Simulation summary

CoSi2–Si junction (type B, Al fraction 1/3 in atomic layer 1, doping density N = 2 × 10²⁰ cm⁻³)
functional: GGA-PBEsol
work of separation: 3.10 J/m²
Fermi level's depth in the slab's own bands: 0.00 eV

Cs1 Cu2 Se2 (I4/mmm, tetragonal)
functional: GGA-PBE
density: 5.61 g/cm³
energy above competing phases: -22 meV/atom
cohesive energy: 3.14 eV/atom
states at Fermi level: 0.57 per eV per atom

MoSe2: monolayer MoSe2 with 1 Mo, 1 Ti and 1 H added, structure 77c63f
functional: our DFT code (PBEsol)
energy from the start: 0.74 eV

H12 Mg4 Na1 Rb3 (Im-3m, cubic)
functional: r²SCAN
volume: 13.1 Å³ per atom

CaO2 (C2/c)
functional: r2SCAN+U, scaled to measurement
energy of Mn²⁺'s emission from r2SCAN+U: 1.42 eV

B(iPr)(SMe)2, 250 °C
functional: PySCF (B3LYP, small basis)
reaction energy on oxide: -0.52 eV
log10 of the selectivity for oxide: 0.91

Zr2Ir (I4/mmm), (001) surface
functional: GGA-PBE
surface energy: 1.86 J/m²

molybdenum monoarsenide (MoAs) (I4_1md, tetragonal)
functional: r²SCAN
formation energy: -0.23 eV per atom